We ran r2SCAN meta-GGA on Mg2Cu (Fm-3m, cubic) (remark: without LO-TO splitting) and found that its highest phonon wavenumber at q = 0 (without LO–TO splitting) is 249 cm-1.

When C28H20N2O2S2 (P21/c, monoclinic) (at 1 GPa) is calculated with r2SCAN+D3(BJ) (remark: without LO-TO splitting), the highest phonon wavenumber at q = 0 (without LO–TO splitting) is 3246 cm-1.

We ran r2SCAN meta-GGA on H-type La2Si2O7 (P-1) (-0.8% uniaxial strain along [010]) (remark: without LO-TO splitting) and found that its highest phonon wavenumber at q = 0 (without LO–TO splitting) is 1033 cm-1.

We ran MACE-MPA-0 (machine-learned potential) on Ca2MnS3 (P-3m1, trigonal) (remark: not the ground state; without LO-TO splitting) and found that its highest phonon wavenumber at q = 0 (without LO–TO splitting) is 300 cm-1.

We ran DFT (PBEsol) on ZrHf2S (Cmcm) (remark: without LO-TO splitting) and found that its highest phonon wavenumber at q = 0 (without LO–TO splitting) is 298 cm-1.

When Y2ScInN4 (Cmmm, orthorhombic) is calculated with PET-OMAD-S (machine-learned potential) (remark: without LO-TO splitting), the highest phonon wavenumber at q = 0 (without LO–TO splitting) is 615 cm-1.

We ran rVV10 on C5H8N4O4 (Cc) (at 6 GPa) (remark: without LO-TO splitting) and found that its highest phonon wavenumber at q = 0 (without LO–TO splitting) is 3446 cm-1.

We ran MACE-MPA-0 (machine-learned potential) on Ag5SbO4Se (P4/nmm, tetragonal) (remark: without LO-TO splitting) and found that its highest phonon wavenumber at q = 0 (without LO–TO splitting) is 630 cm-1.

When TiTa4Re5 (P4/mmm) is calculated with PET-OMat-S (machine-learned potential) (remark: without LO-TO splitting), the highest phonon wavenumber at q = 0 (without LO–TO splitting) is 319 cm-1.

When KHBr2 (I4/mcm, tetragonal) is calculated with DFT (PBEsol) (remark: without LO-TO splitting), the highest phonon wavenumber at q = 0 (without LO–TO splitting) is 998 cm-1.

When Co4NiVS8 (R3m) is calculated with MACE-MPA-0 (machine-learned potential) (remark: without LO-TO splitting), the highest phonon wavenumber at q = 0 (without LO–TO splitting) is 430 cm-1.

When NiCu6 (R-3m, rhombohedral) is calculated with GFN1-xTB (tight binding) (remark: without LO-TO splitting), the highest phonon wavenumber at q = 0 (without LO–TO splitting) is 154 cm-1.

When Ba6Mo2N6O (R-3, rhombohedral) is calculated with r2SCAN meta-GGA (remark: without LO-TO splitting), the highest phonon wavenumber at q = 0 (without LO–TO splitting) is 842 cm-1.

When Ba6SiGeO2 (P4/mmm, tetragonal) is calculated with DFT (PBEsol) (remark: without LO-TO splitting), the highest phonon wavenumber at q = 0 (without LO–TO splitting) is 315 cm-1.

We ran r2SCAN meta-GGA on EuCu (P63/mmc, hexagonal) (remark: without LO-TO splitting) and found that its highest phonon wavenumber at q = 0 (without LO–TO splitting) is 204 cm-1.

We ran PET-OMat-S (machine-learned potential) on PdCu2Si (P4/mmm, tetragonal) (remark: without LO-TO splitting) and found that its highest phonon wavenumber at q = 0 (without LO–TO splitting) is 232 cm-1.